Simulation summary

According to PET-OMat-S (machine-learned potential), the tetragonal NbSe₄ (100) surface (P4/mcc) (17.6 Å film) has an E_surf of 0.09 J m⁻².
According to PBEsol, orthorhombic ZrTiTa₂Ge₂ (Cmcm) has an E_f of -0.59 eV atom⁻¹.
At the HSE06 level, neutral Sn on the Ti site (next to 2 Sn and 10 Ti) in tetragonal Ti₈Sn (I4/mmm) (27-atom cell) shows a DOS near EF (about ±0.4 eV) of 0.757 states/eV per atom.
According to r2SCAN, the orthorhombic BaCu₂Si (010) surface (Pmmn) (13.1 Å film) has a DOS near EF (about ±0.2 eV) of 0.326 states/eV per atom.